r2SCAN, for the best-conducting or the mean polarisation run on LiMoO3 (Imm2) finished: lowest plasmon energy ħω_p (highest-conductivity or averaged polarization) = 2.12 eV
r2SCAN, for the best-conducting or the mean polarisation run on hexagonal RaZn2 (#191) finished: lowest plasmon energy ħω_p (highest-conductivity or averaged polarization) = 7.29 eV
r2SCAN, for the best-conducting or the mean polarisation run on BaPt2Sb2 (C2/m) finished: lowest plasmon energy ħω_p (highest-conductivity or averaged polarization) = 12.77 eV
r2SCAN+rVV10, for the best-conducting or the mean polarisation run on hexagonal zinc acetylide (#187) finished: lowest plasmon energy ħω_p (highest-conductivity or averaged polarization) = 8.08 eV
r2SCAN+rVV10, for the best-conducting or the mean polarisation run on rhombohedral Li2Mg4Hf9N14 (#166) (remark: above a zero of ε1 at 0.41 eV that is too damped to count) finished: lowest plasmon energy ħω_p (highest-conductivity or averaged polarization) = 21.15 eV
r2SCAN, for the best-conducting or the mean polarisation run on Sc2TlC (P63/mmc), wavelength: 633, thickness: 10 finished: lowest plasmon energy ħω_p (highest-conductivity or averaged polarization) = 12.85 eV
r2SCAN, for the best-conducting or the mean polarisation run on tetragonal Li2Sn3 (#123) finished: lowest plasmon energy ħω_p (highest-conductivity or averaged polarization) = 13.34 eV
r2SCAN, for the best-conducting or the mean polarisation run on orthorhombic MgTi4N5 (#71) (remark: above a zero of ε1 at 2.04 eV that is too damped to count) finished: lowest plasmon energy ħω_p (highest-conductivity or averaged polarization) = 11.74 eV
r2SCAN, for the best-conducting or the mean polarisation run on tetragonal Mg3NiPt2Sn3 (#119), wavelength: 633, thickness: 10 (remark: above a zero of ε1 at 3.05 eV that is too damped to count) finished: lowest plasmon energy ħω_p (highest-conductivity or averaged polarization) = 15.22 eV
PBEsol, for the best-conducting or the mean polarisation run on tetragonal ThPtP (#109), wavelength: 633, thickness: 10 (remark: above a zero of ε1 at 0.51 eV that is too damped to count) finished: lowest plasmon energy ħω_p (highest-conductivity or averaged polarization) = 15.41 eV
r2SCAN, for the best-conducting or the mean polarisation run on orthorhombic NaInO (#63) finished: lowest plasmon energy ħω_p (highest-conductivity or averaged polarization) = 4.02 eV
r2SCAN, for the best-conducting or the mean polarisation run on Ti2B (Cmcm) (remark: above a zero of ε1 at 2.23 eV that is too damped to count) finished: lowest plasmon energy ħω_p (highest-conductivity or averaged polarization) = 8.21 eV